First-principles data

Calculations on interstitial N in α-Al2O3 [R-3c] (charge +3) with r2SCAN (remark: such values missed their lab check, which had only other elements; metastable, as the same atoms form a lower defect) yield an initial-state Al 2p core-level shift ΔEB with respect to the perfect crystal for the atom at 2.2 Å from the defect centre of 1.57 eV, an initial-state Al 2p core-level shift ΔEB with respect to the perfect crystal for the atom at 2.3 Å from the defect centre of 1.59 eV, an initial-state Al 2p core-level binding-energy shift relative to the perfect crystal (single atom 2.5 Å from the defect center, lower value of the 2 inequivalent sites at that distance) of 1.52 eV, an Al 2p BE(defective) − BE(pristine), initial state only, single atom, higher-valued of 2 kinds of site at 2.5 Å from the defect centre of 1.60 eV, an initial-state Al 2p core-level binding-energy shift relative to the perfect crystal (single atom 2.9 Å from the defect center, lower value of the 2 inequivalent sites at that distance) of 1.29 eV and an Al 2p BE(defective) − BE(pristine), initial state only, single atom, higher-valued of 2 kinds of site at 2.9 Å from the defect centre of 1.36 eV.